First-principles data

## low-density a-InGaZnO₄ (ρ = 5.24 g/cm³), Ga atom (bonded to 4 O at 1.79 to 1.91 Å), quenched, defect-free, sample ID 7
r2SCAN with semicore states results
remark: such values missed their lab check; a learned potential made the glass
nuclear quadrupole coupling constant C_Q of ⁷¹Ga: -25.7 MHz